First-principles data

The Cuᵢ–Sc_{Hf} complex in m-HfO₂ (charge -2, atom: Cu with 4 O at 1.94 to 2.43 Å, 1 Sc at 2.55 Å and 4 Hf at 2.55 to 2.84 Å, part of the defect) was studied in DFT (r2SCAN), where its ground-state partial charge on copper from Bader analysis equals -0.02 e.
A surface Cu atom (bonded to 9 Cu, and to C of the adsorbate; level with the adsorbate-free surface's top heavy atom; one of 3 alike) beside the adsorbed product of the step Ni(CO)4 → Ni(CO)3* + CO* on adsorbate-free Cu(111) (adsorption density 1.14 nm⁻²) was studied in r²SCAN on r²SCAN+rVV10 geometries (remark: the product may have lower forms), where its Bader effective charge of copper in the ground state equals 0.10 e and its Bader atomic charge q(Cu) in the core-hole final state, hole charge counted equals 0.57 e.
Within r²SCAN on r²SCAN+rVV10 geometries, a surface Cu atom (bonded to O, and to Cl of the adsorbate; 0.6 Å below the adsorbate-free surface's top heavy atom) beside reacted Si2Cl6 (split into Cl4Si2 (on Cu and O) and 2 × Cl (on Cu)) on Cu₂O(111) (clean surface) (adsorption density 0.81 nm⁻²) (remark: another termination may be more stable; the surface is metastable, as it has a lower form; other products may be lower) is found to have a Bader effective charge of copper in the ground state of 0.52 e and a Bader atomic charge q(Cu) in the core-hole final state, hole charge counted of 1.07 e.
Vacancy-mediated migration of copper in AlRh (Pm3̄m) (on the Rh sublattice, in a pair with one Rh vacancy) was studied in DFT (r2SCAN), where its Bader charge on Cu at the saddle point equals -0.98 e, its transition-state copper magnetic moment equals 0 Bohr magnetons, its defect relaxation volume in the saddle-point configuration equals 2.3 Å^3, its minimum Cu-Al distance at the transition state equals 2.55 angstrom and its minimum Cu-Rh distance at the transition state equals 2.92 angstrom.
Vacancy-mediated migration of copper in AlIr (Pm3̄m) (on the Al sublattice, in a pair with one Al vacancy) was studied in DFT (r2SCAN), where its copper Bader net charge in the minimum-energy state equals 0.29 e, its m_Cu, lowest-energy state equals 0 Bohr magnetons, its relaxation volume in the lowest-energy state equals -8.7 Å^3, its minimum Cu-Ir distance in the ground state equals 2.61 angstrom and its minimum Cu-Al distance in the ground state equals 2.93 angstrom.